ordered InSBr0.5I0.5 in Pmm2 | PET-OMat-S+D3(BJ) (machine-learned potential) | min. optical phonon freq. at Γ (imag. as negative): 46.27 cm^-1
rhombohedral graphite (carbon) in R-3m | LDA | min. optical phonon freq. at Γ (imag. as negative): 881.4 cm^-1
CMo2Si in P6_3/mmc, constrained to the Ti2CSi lattice | HSE12 | min. optical phonon freq. at Γ (imag. as negative): 56.93 cm^-1
ordered In0.75Al0.25As0.5Sb0.5 in P3m1, uniaxial [0001] strain of +1% | PBEsol | min. optical phonon freq. at Γ (imag. as negative): 26.92 cm^-1
ordered Cd0.2Zn0.8S0.8Se0.2 in R3m | r2SCAN | min. optical phonon freq. at Γ (imag. as negative): 33.01 cm^-1 | lattice thermal conductivity perpendicular to the c axis at 300 K: 7.867 W/mK
antiperovskite InNSc3 in Pm-3m, uniaxial [111] strain of -2% | HSE06 | min. optical phonon freq. at Γ (imag. as negative): 155.3 cm^-1
Ti3HfC3N in Amm2 | SevenNet-l3i5 (machine-learned potential) | min. optical phonon freq. at Γ (imag. as negative): 166.3 cm^-1
SrPd2In in R-3m | HSE06 | min. optical phonon freq. at Γ (imag. as negative): 75.44 cm^-1